Calculated properties

Crystal & Space group & Method & Direction-averaged hole mass m_h (harmonic mean) [mₑ] & G_H [GPa] & E_Hill [GPa] & Maximum phonon frequency at Γ (simulation cell) [cm⁻¹] & Alloy formation enthalpy from the Fd-3m parent compounds Sc2ZnS4 and Sc2MgS4 [meV/atom] \\
\hline
ordered Sc2Mg0.5Zn0.5S4 & F-43m, no. 216 & GGA-PBEsol & 0.476 & 28.60 & 76.52 & 374.3 & 2.267 \\